formula, case, method, length of the new Ga-Sn bond in the product [Å]
H-terminated Ge(001)-(2×1), "reaction GaCl3(g) + H* → GaCl2* + HCl(g) (exchange with a surface group; the two bonds swap partners) at a surface Sn atom next to Ge, 2.56 nm² cell", r²SCAN+rVV10, 2.58